At the DFT-r2SCAN level, Fe3IrPt4 (Pmma) shows a net magnetic moment of 1.39 μB per atom.